## Pt(100) (Fm-3m) on top of BaAl2Te4(100) (P4/nbm)
r2SCAN+rVV10 results
shortest distance across: 2.40 Å
interface dipole: 1.13 eV

## Yb(110) (Fm-3m) on top of CdTe(110) (F-43m)
r2SCAN+rVV10 results
shortest distance across: 3.00 Å
interface dipole: -1.14 eV

## P-3m1 Ta2C(01-11) on P4/nmm NaMgAs(101)
r2SCAN+rVV10 results
shortest distance across: 2.18 Å
interface dipole: 2.45 eV

## Al(100) (Fm-3m) on top of Ag2ZnSnS4(001) (I-42m)
r2SCAN+rVV10 results
shortest distance across: 2.63 Å
interface dipole: -0.374 eV

## Pm-3m VTc(111) on R3m MoS2(0001)
r2SCAN+rVV10 results
shortest distance across: 2.29 Å
interface dipole: -0.800 eV

## Ti(10-11) (P6_3/mmc) on top of CaGe2O5(10-1) (P-1)
r2SCAN+rVV10 results
shortest distance across: 1.88 Å
interface dipole: -1.32 eV

## NbN(100) (Fm-3m) on top of BN(100) (F-43m)
r2SCAN+rVV10 results
shortest distance across: 1.48 Å
interface dipole: -1.74 eV

## ZnS(110) (F-43m) on top of SiO2(110) (I-42d)
r2SCAN+rVV10 results
shortest distance across: 1.87 Å